Compound, Case, Functional, Remark, Nuclear quadrupole coupling constant C_Q of ¹⁷O [MHz], Quadrupolar asymmetry parameter ηQ
amorphous InGaZnO4 of low density (4.75 g/cm³), "O atom (of a hydroxyl; neighbours Zn at 2.05 Å (which has 4 O), In at 2.10 Å (5 O), Zn at 2.10 Å (4 O); H at 1.042 Å; 1.04 Å from the defect) at interstitial H (charge +1; as a hydroxyl; nearest metals Zn at 2.5 Å, In at 2.6 Å, Ga at 2.6 Å, Zn at 2.6 Å and Zn at 2.8 Å)", HSE06 on r²SCAN geometries, such values missed their lab check; a learned potential made the glass; includes a lasting rearrangement of the glass, 3.72, 0.44